optB86b-vdW predicts that a 5-layer stack of BN in Ab Ca Bc Cb Bc stacking (stacking order: bottom → top, anions: uppercase) (remark: not checked against measurements) has a spacing between the facing atomic planes of layers 1 and 2 (from the bottom) of 3.258 Å, a spacing between the facing atomic planes of layers 2 and 3 (from the bottom) of 3.247 Å, a spacing between the facing atomic planes of layers 3 and 4 (from the bottom) of 3.259 Å and a spacing between the facing atomic planes of layers 4 and 5 (from the bottom) of 3.270 Å.